At the LAK with a full core hole on r2SCAN geometries level, an O atom (neighbours Ga at 1.83 Å (which has 4 O), Zn at 2.03 Å (4 O), In at 2.10 Å (5 O)) in low-density amorphous InGaZnO₄ (5.24 g/cm³) (defect-free, quenched sample 1, 1 eV broadening, energy scale calibrated to ZnO's measured peak) (remark: not checked against measurements; a learned potential made the glass) shows an O K-edge σ_abs at peak 1 of 4 of 0.95 Mb, an oxygen K-edge photoabsorption cross section at peak 2 of 4 of 0.76 Mb, an O K-edge XANES peak cross-section (peak 3 of 4) of 0.62 Mb and an oxygen K-edge X-ray absorption cross section at peak 4 of 4 of 0.43 Mb.